Compound & Symmetry & Case & Functional & Remark & Result \\
\hline
Au & Fm-3m & interstitial Au at the 1/2⟨110⟩ edge dislocation, Burgers vector 1/2⟨110⟩, line along ⟨112⟩, glide plane (111), one defect per 10.0 Å of line & PBEsol & the same calculation in r2SCAN missed its lab check in other metals; may not be converged with the cell's size & binding energy to the dislocation (positive if they attract) 2.19 eV \\
F diffusion along the coincidence-site-lattice interface between Cu(111) and N-terminated WC-structured TaN(0001) & - & matched at 4:3 surface cells, rotated by 30°, TaN strained by -0.6% and -0.6% & r2SCAN & this method missed its lab check; an idealized interface & migration barrier of the pair of substitutional F and a vacancy on Cu sites (along [-101]) 0.49 eV; migration barrier of the pair of substitutional F and a vacancy on Cu sites (along [1-21]) 0.49 eV \\
diamond-cubic Ge & No. 227 & complex formed by an aluminum substitutional and a sulfur substitutional, at the measured lattice, charge 0, spin 1/2, about C3v symmetry, nucleus: S with 1 Al at 2.41 Å and 3 Ge at 2.51 to 2.52 Å, part of the defect, 2.51 Å from the atom with the most spin & HSE06 & the cell is far too small for this state; sensitive to the k-mesh; the isotropic part lacks core polarization & isotropic ³³S hyperfine coupling a 273 MHz; axial ³³S hyperfine coupling b (A∥ = a + 2b) 4.89 MHz \\
β-PbF2(111) & - & reaction Pb(acac)* + F* + Sn(acac)2(g) → Pb(acac)2* + SnF(acac)(g) at a top Pb atom (originally bonded to 7 F), 1.35 nm² cell & HSE06-D3(BJ)//r2SCAN+rVV10 & not checked against measurements; a state may be metastable; may include a rearrangement of the surface & reaction energy of the ligand's uptake -0.26 eV \\
β-Si3N4 & P63/m & Os on Si's site, charge +1, spin 1/2, about Cs symmetry, nucleus: N with 2 Si at 1.75 Å and 1 Os at 1.96 Å, 1.96 Å from the atom with the most spin & r2SCAN on HSE06 geometries & in a test radical the isotropic part was over 25% off the all-electron value & isotropic ¹⁴N hyperfine coupling a -1.88 MHz; axial ¹⁴N hyperfine coupling b (A∥ = a + 2b) 1.23 MHz \\
α-cristobalite-type SiO$_{2}$(101) with a surface OCH$_{3}$ concentration of 4.9 × 10¹⁸ m⁻² & - & O atom (in OH; bonded to H, and to C of the surface; accepting an H bond from O, donating an H bond to O) of reacted H2O (split into CH4O (with CH3 from the slab, with no bond to the surface) and H (on O)), coverage 0.61 per nm² & r2SCAN on r2SCAN+rVV10 geometries & other products may be lower & Bader charge of O (ground state) -1.19 e; Bader charge of O (with the core hole, counting its charge) -0.71 e; adsorbate's gain of Bader electrons with the core hole (which overstates the charge transfer) 0.35 \\
WSe$_{2}$ (tungsten selenide) & - & primary knock-on tungsten atom, 2H polytype, bonded to 6 Se, 150-atom cell at 0 K, at r2SCAN+rVV10's lattice, kicked about 3° off [10-10], 65° from pointing at a bonded neighbour, on a line that passes 1.5 Å from the W atom 2.9 Å ahead, one trajectory after a recoil of 29.7 eV & r2SCAN & not checked against measurements & potential energy over the perfect crystal's (at the trajectory's highest frame) 25.44 eV \\
unsaturated bond on a Ge atom bonded to three other Ge atoms, close to the interface of GeO$_{2}$ on Ge(110) & - & 0.8 Å into the Ge from interface 2, total charge 0, reaction: Ge• + H2 → Ge-H + H & r2SCAN+rVV10 + transition-state theory with a kT/h prefactor & one path at one site in one model; the released atom ends up bonded, not free; not checked against measurements & log10 of the zero-point-corrected forward rate per second (at 125 °C) -1.0; log10 of the zero-point-corrected forward rate per second (at 400 °C) 4.9; log10 of the zero-point-corrected reverse rate per second (at 125 °C) 4.5; log10 of the zero-point-corrected reverse rate per second (at 400 °C) 8.2 \\
clean 4H-SiC(11$\bar{2}$0) surface & - & surface Si atom (bonded to 3 C, and to O of the adsorbate; 0.1 Å below the adsorbate-free surface's top heavy atom) beside intact adsorbed acetylacetone (enol), coverage 0.93 per nm² & r2SCAN ΔSCF on r2SCAN+rVV10 geometries & at best metastable, as a reacted form is lower & core-level Si 2p3/2 binding energy (from the vacuum level of the adsorbate-free surface, calibrated to one measured line) 105.51 eV; core-level Si 2p3/2 binding-energy shift (relative to the substrate's own line) -0.03 eV; initial-state part of the Si 2p3/2 shift (relative to the substrate's own line) -0.32 eV; final-state (screening) part of the Si 2p3/2 shift (relative to the substrate's own line) 0.29 eV \\
the reaction SiH2Cl2* → SiH2Cl* + Cl* on Si-terminated IrSi(011) (axes b < a < c) precovered with 2.5 CH2CHCH2 per nm² & - & 1.57 nm² cell & RPBE//rev-vdW-DF2 & DFT didn't follow the whole path & reverse activation barrier from the separately adsorbed products 2.08 eV; energy of the transition state relative to the gas-phase reactant 1.39 eV \\
aqueous cleavage of the Si-O bond of Si(C(CH3)3)(CH3)2-OSiH3 (a cluster model of a silylated oxide or low-k film) by acid hydrolysis with H3O⁺ & - & 3 further explicit waters, etchant at 1 mol/L, direct path with no adduct & ωB97M-V/C-PCM//B3LYP-D4 & this method missed its lab check; probably too high, as the hydronium must stay beside the bond & Gibbs energy of the reactant complex relative to the separated reactants (25 °C) 41.5 kJ/mol; Gibbs energy of the transition state relative to the separated reactants (Si-O forms, Si-O breaks and H transfer, 25 °C) 112.4 kJ/mol; Gibbs energy of the product complex relative to the separated reactants (25 °C) 58.7 kJ/mol \\
clean (10$\bar{1}$0) surface of AlN & - & surface Al atom (bonded to 3 N, and to C of the adsorbate; 0.2 Å above the adsorbate-free surface's top heavy atom) beside reacted SiMe3(NHSiMe3) (split into C5H16NSi2 (on Al and N) and CH3 (on Al)), coverage 0.59 per nm² & PBEsol ΔSCF on r2SCAN+rVV10 geometries & its lab check passed, but had no case like this; its calibration, in a metal, may not carry over; other products may be lower & core-level Al 2p3/2 binding energy (from the vacuum level of the adsorbate-free surface, calibrated to one measured line) 77.81 eV \\